DFT results

Q: What does r2SCAN meta-GGA give for an In atom (neighbours O at 2.07, 2.14 and 2.14 Å; nearest metal In at 3.11 Å; 2.99 Å from the defect) with the most spin in its sphere at an O vacancy holding one H (charge 0; as H on metal; the missing O was bonded to 2 In and 1 Ga; nearest metals Ga at 1.8 Å, In at 2.3 Å, Zn at 2.9 Å, In at 3.0 Å and Ga at 3.1 Å) in low-density amorphous InGaZnO4 (4.75 g/cm³) (remark: not checked against measurements; a learned potential made the glass; this method's Ga and In couplings were 30 to 70% too small in two measured radicals; the isotropic part lacks core polarization; this form is never the stable one in HSE06)?
A: The isotropic ¹¹⁵In hyperfine coupling is 7301 MHz, the principal ¹¹⁵In hyperfine value (smallest in size) is 7212 MHz, the principal ¹¹⁵In hyperfine value (middle in size) is 7218 MHz and the principal ¹¹⁵In hyperfine value (largest in size) is 7474 MHz.